First-principles data

Within MACE-MPA-0 (machine-learned potential), an Ag3 Al3 Cu1(110) slab (I4mm) (8.4 Å slab) is found to have a specific surface energy of 0.86 J m⁻². Within PBEsol+U, the (100) surface of Li3UO4 (I4/mmm) (8.9 Å film) is found to have a specific surface energy of 0.71 J m⁻². Within optB86b-vdW, the (111) surface of WO2 (Fm-3m) (14.1 Å film) (remark: doubtful: it includes the strain energy of another functional's geometry) is found to have a specific surface energy of 1.30 J m⁻². Within r2SCAN+SOC, a B2 Pt5(001) slab (C2/c) (11.4 Å slab) (remark: doubtful: it includes the strain energy of another functional's geometry) is found to have a specific surface energy of 1.69 J m⁻². a Ni6 Ti7(10-11) slab (R-3m) (12.3 Å slab) was studied in HSE06 (remark: doubtful: it includes the strain energy of another functional's geometry), where its specific surface energy equals 2.30 J m⁻². a Ca1 F6 Sn1(001) slab (Fm-3m) (4.2 Å slab) was studied in HSE06, where its specific surface energy equals 0.35 J m⁻². Within MACE-MPA-0 (machine-learned potential), the (110) surface of Ta2VFe (Fm-3m) (10.8 Å film) is found to have a specific surface energy of 2.33 J m⁻². a Mo4 Ta1 Ti1(100) slab (Cmmm) (6.7 Å slab) was studied in r2SCAN, where its specific surface energy equals 2.97 J m⁻². The (11-20) surface of Cd4HgS4Se (R3m) (6.2 Å film) was studied in N12 (remark: doubtful: it includes the strain energy of another functional's geometry), where its specific surface energy equals 0.30 J m⁻². Within HSE12+SOC, the (001) surface of Y2PbTe4 (C2/m) (20.4 Å film) (remark: doubtful: it includes the strain energy of another functional's geometry) is found to have a specific surface energy of 0.70 J m⁻². The (100) surface of MoMn2B4 (Immm) (6.0 Å film) was studied in HSE06 (remark: doubtful: it includes the strain energy of another functional's geometry), where its specific surface energy equals 2.88 J m⁻². Within PBEsol, a Ge1 Hf1 S1(100) slab (P4/nmm) (5.4 Å slab) is found to have a specific surface energy of 1.60 J m⁻². an Au1 Ca1 Sn1 Y1(110) slab (F-43m) (5.2 Å slab) was studied in optB88-vdW (remark: doubtful: it includes the strain energy of another functional's geometry), where its specific surface energy equals 0.76 J m⁻². a rock-salt americium phosphide(110) slab (8.0 Å slab) was studied in PBEsol+SOC, where its specific surface energy equals 1.48 J m⁻². a Ba1 O3 Pd1(11-20) slab (P6_3mc) (8.5 Å slab) was studied in HSE06, where its specific surface energy equals 0.74 J m⁻². The (11-20) surface of CuGeAsS (R3m) (9.6 Å film) was studied in HSE12s (remark: doubtful: it includes the strain energy of another functional's geometry), where its specific surface energy equals 0.62 J m⁻².